DFT results

compound; case; functional; result
IrO2; atomically thin sheet, parallel-stacked bilayer with O directly above non-interfacial O; r²SCAN+rVV10; density of states within about 0.2 eV of the Fermi level 0.839 states/eV per atom
ZrSeTe; atomically thin sheet; DFT (PBEsol); density of states within about 0.2 eV of the Fermi level 0.272 states/eV per atom
CuAl2S4; sheet; PBE+D3(BJ); density of states within about 0.2 eV of the Fermi level 0.354 states/eV per atom
B2CTe; atomically thin sheet, 2L, parallel, top-layer B over bottom-layer Te; rev-vdW-DF2; "density of states within about 0.2 eV of the Fermi level 0.265 states/eV per atom; binding energy of the two layers 0.536 J/m²"